First-principles data

Al1 As1 N1 Tl1 in R3m, no. 160 by PET-OMat-S (machine-learned potential) -> K_0 61 GPa
Cs1 I6 Lu1 Rb2 in R3, no. 146 by PBEsol -> K_0 10 GPa